First-principles data

DFT-PBEsol gives NbTaSi2 (P4/mmm) (on the lattice of HfTaSi2) a C13 of 38.65 GPa, a C33 of 329.1 GPa, a C44 of 30.03 GPa, a Poisson's ratio (Voigt–Reuss–Hill average) of 0.306, a longitudinal sound speed in the polycrystalline material of 5.214 km s⁻¹ and a transverse acoustic velocity v$_{T}$ in polycrystalline form of 2.756 km s⁻¹. DFT-r2SCAN gives InAlO$_{3}$ (R3c) a C13 of 93.63 GPa, a C33 of 269.8 GPa, a C44 of 98.47 GPa, a Poisson's ratio (Voigt–Reuss–Hill average) of 0.261, a longitudinal sound speed in the polycrystalline material of 7.355 km s⁻¹ and a transverse acoustic velocity v$_{T}$ in polycrystalline form of 4.181 km s⁻¹.